- Zr2TaNbO8F2 in P2: TM energy of mixing from ZrNbO4F and ZrTaO4F in the P2221 structure 0.309 meV/atom